Simulation summary

1. Gd$_{2}$SCl$_{4}$(001) surface [No. 15], 10.3 Å film: r²SCAN largest local magnetic moment (spin contribution) 6.994 Bohr magnetons
2. BaSrNiMoO6 [F-43m]: AM05 largest local magnetic moment (spin contribution) 1.561 Bohr magnetons
3. ZrVI$_{6}$ [No. 162]: r2SCAN+D3(BJ) (remark: not the ground state) largest local magnetic moment (spin contribution) 2.647 Bohr magnetons
4. KTlCl2 [R-3m], neutral H interstitial, 28-atom cell: AM05 (remark: doubtful: differences from other cells or methods may come from unequal k-meshes, smearings or other settings) largest local magnetic moment (spin contribution) 0.302 Bohr magnetons
5. MoGeO$_{4}$ [No. 109]: r²SCAN (remark: doubtful: differences from other cells or methods may come from unequal k-meshes, smearings or other settings) largest local magnetic moment (spin contribution) 1.274 Bohr magnetons
6. In2MnTeO8 [Cmmm], (100) surface, 9.9 Å film: GGA-PBEsol largest local magnetic moment (spin contribution) 2.200 Bohr magnetons
7. M-type gadolinium tantalate [No. 15]: GGA-PBEsol largest local magnetic moment (spin contribution) 6.871 Bohr magnetons
8. Ba$_{2}$Cu$_{2}$HfS$_{5}$ [No. 12], neutral S vacancy defect (next to 2 Cu), 30-atom cell: GGA-PBEsol largest local magnetic moment (spin contribution) 0.002 Bohr magnetons
9. La2Fe2O3S2 [I4/mmm], (100) surface, 3.9 Å film: GGA-PBEsol largest local magnetic moment (spin contribution) 3.233 Bohr magnetons
10. Rb2NaMnF6 [I4/mmm], (100) surface, 8.8 Å film: HSE largest local magnetic moment (spin contribution) 3.467 Bohr magnetons
11. MnAs$_{2}$F$_{12}$ [No. 2], sheet, 2 layers: LDA+U largest local magnetic moment (spin contribution) 4.630 Bohr magnetons
12. Sr4IrRuO8 [Cmmm]: HISS largest local magnetic moment (spin contribution) 1.669 Bohr magnetons
13. CrTi$_{2}$ZrN$_{4}$ [No. 160]: HSEsol largest local magnetic moment (spin contribution) 2.393 Bohr magnetons
14. NiSe$_{2}$V$_{2}$O$_{10}$ [No. 2]: OFR2 largest local magnetic moment (spin contribution) 1.515 Bohr magnetons
15. gadolinium pyrosilicate (Gd$_{2}$Si$_{2}$O$_{7}$) [No. 14], (010) face, 11.0 Å film: GGA-PBEsol largest local magnetic moment (spin contribution) 6.857 Bohr magnetons
16. BaMnPtO$_{6}$(11$\bar{2}$0) surface [No. 149], 7.7 Å film: HISS largest local magnetic moment (spin contribution) 2.790 Bohr magnetons
17. Sr$_{3}$Cr$_{2}$O$_{8}$(100) surface [No. 5], 8.6 Å film: r²SCAN largest local magnetic moment (spin contribution) 1.489 Bohr magnetons
18. alpha-Cu3V2O8 [P-1]: optPBE-vdW (remark: doubtful: the moment doesn't fit the electron count, so bands are partly filled on this k-mesh) largest local magnetic moment (spin contribution) 0.552 Bohr magnetons
19. LiCrSe2 [R-3m], (11-20) surface, 11.0 Å film: r²SCAN largest local magnetic moment (spin contribution) 3.101 Bohr magnetons
20. K2FeNiCl6 [C2]: PBEsol+SOC largest local magnetic moment (spin contribution) 3.498 Bohr magnetons, maximum on-site orbital magnetic moment (absolute value) 0.175 Bohr magnetons
21. perovskite gadolinium chromite(001) surface, 10.5 Å film: HSE (remark: not the ground state) largest local magnetic moment (spin contribution) 6.942 Bohr magnetons
22. beta-BeH$_{2}$O$_{2}$, O-site As (site 2 of 2), 1 in 16: AM05 (remark: doubtful: the result may have an error that comes from the set-up or the analysis) largest local magnetic moment (spin contribution) 0.372 Bohr magnetons
23. Mg$_{5}$VO$_{6}$(010) surface [No. 12], 9.0 Å film: LDA+U largest local magnetic moment (spin contribution) 2.307 Bohr magnetons
24. TiVO4 [Pmc21]: r2SCAN+D3(BJ) largest local magnetic moment (spin contribution) 0.799 Bohr magnetons